DFT results

With band alignment in G0W0 (on r2SCAN's bands), we obtain for the (11-20) surface of LiPbI3 (space group P3m1) an ionisation energy by G0W0 at the most stable face of 7.44 eV and an electron affinity by G0W0 of 3.95 eV.
With band alignment in G0W0 (on r2SCAN's bands), we obtain for a (100) slab of niobium dioxide bromide (NbO2Br) (space group Pnma) an ionisation energy by G0W0 at the most stable face of 8.61 eV and an electron affinity by G0W0 of 5.17 eV.
Calculations on a (0001) slab of boron monoselenide (BSe) (space group R-3m) with band alignment in G0W0 (on r2SCAN's bands) yield an ionisation energy by G0W0 at the most stable face of 5.98 eV and an electron affinity by G0W0 of 2.87 eV.
Calculations on NaPbI3 (11-20) (space group P3m1) with band alignment in G0W0 (on r2SCAN's bands) yield an ionisation energy by G0W0 at the most stable face of 7.22 eV and an electron affinity by G0W0 of 4.18 eV.
Calculations on TlNbOBr4 (100) (space group C2) with band alignment in G0W0 (on r2SCAN's bands) yield an ionisation energy by G0W0 at the most stable face of 7.83 eV and an electron affinity by G0W0 of 5.30 eV.
Calculations on NeWS2 (0001) (space group P-6m2) with band alignment in G0W0 (on r2SCAN's bands) yield an ionisation energy by G0W0 at the most stable face of 6.47 eV and an electron affinity by G0W0 of 3.99 eV.
Calculations on a (001) slab of zirconium nitride fluoride (ZrNF) (space group P4/nmm) with band alignment in G0W0 (on r2SCAN's bands) yield an ionisation energy by G0W0 at the most stable face of 8.67 eV and an electron affinity by G0W0 of 5.71 eV.
With band alignment in G0W0 (on r2SCAN's bands), we obtain for a (010) slab of barium metaniobate (BaNb2O6) (space group Pbam) an ionisation energy by G0W0 at the most stable face of 6.76 eV and an electron affinity by G0W0 of 2.40 eV.